WTaSe2Te2 (P3m1)
functional: rev-vdW-DF2
density of states within about 0.4 eV of the Fermi level: 0.435 states/eV per atom

ScCu2InO4 (C2/m)
functional: MACE-MPA-0 (machine-learned potential)
bulk modulus: 118 GPa

Li4RhH4 (I4/m), Ir substituting for Rh, 1 in 4
functional: PBEsol
density of states within about 0.4 eV of the Fermi level: 0.137 states/eV per atom

InGaPAs (Pmm2), aluminum replacing gallium (Al_{Ga}), biaxial ε_∥ = -1% on (100) ≡ {100}_tet, doping level 1/8
functional: PBE
lattice constant a: 4.097 Å
lattice constant b: 4.134 Å
lattice constant c: 5.821 Å
mean distance from the doped site to its 4 nearest neighbours: 2.445 Å
change in volume per atom: -0.017 %

TiAl3-type TaPd3
functional: PBE
lattice constant a: 3.925 Å
lattice constant c: 8.067 Å
density: 13.37 g/cm³
mean distance to the nearest neighbour: 2.776 Å
shortest distance between two atoms: 2.776 Å
measured: a = 3.89 Å (TiAl3 type (DO22))

BiSb3Te6 (Cm), sheet, 1 layer
functional: PBE+D4
ionization potential: 4.2 eV

Pt2TlS3 (P-3m1)
functional: PBE
lattice constant a: 7.199 Å
lattice constant c: 6.257 Å

Zn2STe (R3m), bismuth replacing tellurium (Bi_{Te}), substitution level 1/7
functional: PBEsol
lattice constant a: 4.021 Å
lattice constant c: 20.08 Å
mean distance from the doped site to its 4 nearest neighbours: 2.596 Å
change in volume per atom: 0.224 %

MgCdTe2 (P3m1)
functional: HSE06@PBE
calculated widest gap near the Fermi level: 2.100 eV
calculated gap between filled and empty levels: 2.100 eV

HfZrN2 (P4/mmm), (110) surface plane, 6.8 Å thick film
functional: PW91
remark: doubtful: it includes the strain energy of another functional's geometry
surface energy: 1.4 J/m2

MoSi2-type FeAl2 (I4/mmm), (101) surface plane, 14.0 Å thick film
functional: PBE
remark: doubtful: it includes the strain energy of another functional's geometry
surface energy: 2.3 J/m2

TiSiC2 (P63mc), (11-20) surface plane, 4.8 Å thick film
functional: PBE
remark: doubtful: it includes the strain energy of another functional's geometry
surface energy: 2.0 J/m2

InGa3Te2Se2 (P3m1), arsenic replacing selenium (As_{Se}) (next to 3 Ga), substitution level 1/8
functional: r2SCAN+D3(BJ)
calculated widest gap near the Fermi level: 0.573 eV
calculated gap between filled and empty levels: 0.000 eV

arsenic(III) selenide (C2/m), 2D form, layer count 1
functional: HSE06
ionization potential: 5.5 eV

ZrTiSi2 (Pmn21)
functional: LDA
remark: doubtful: it includes the strain energy of another functional's geometry
formation energy: -0.9 eV/atom

Sn2S3Se (Imm2), phosphorus replacing sulfur (P_{S}) (site 3 of 3), substitution level 1/12
functional: PBE+D3(BJ)
calculated gap between filled and empty levels: 0.134 eV

CrAsSe4 (P2/m), 2D form, layer count 1
functional: LDA
remark: doubtful: it includes the strain energy of another functional's geometry
formation energy: -0.1 eV/atom

W4Re (C2/m)
functional: PET-MAD-S 1.6 (machine-learned potential)
formation energy: 0.0 eV/atom

Hg4TiGeSe8 (C2), neutral Se vacancy (site 3 of 4), 28-atom cell
functional: PBEsol
calculated widest gap near the Fermi level: 0.976 eV
calculated gap between filled and empty levels: 0.976 eV

ScSbSeTe2 (R3m), 2D form, 3-layer-thick film
functional: r2SCAN+D3(BJ)
remark: doubtful
electron affinity: 4.0 eV

TiSnGe2O8 (Cmmm), neutral tin-on-germanium antisite (Sn_{Ge}), cell size N_atoms = 24
functional: PBE0
calculated widest gap near the Fermi level: 4.448 eV
calculated gap between filled and empty levels: 4.448 eV

wurtzite aluminum antimonide (P63mc), (11-20) surface plane, 4.4 Å thick film
functional: HSE06@PBE
calculated smallest direct gap: 2.163 eV
measured: bulk AlSb (F-43m): smallest direct gap 2.2 eV

niobium diselenide (P63/mmc), 2D form, layer count 1
functional: vdW-DF-C09
calculated band gap: 0.0 eV
measured: bulk NbSe2 (P63/mmc): band gap 0 eV (a metal, no gap)

TiW (Cmmm), (100) surface, 9.4 Å film
functional: PBE
density of states within about 0.2 eV of the Fermi level: 1.369 states/eV per atom